First-principles data

DFT (LDA) run on ZrNb2MoS8 (Cm) finished: density of states within about 0.4 eV of the Fermi level = 0.567 states/eV per atom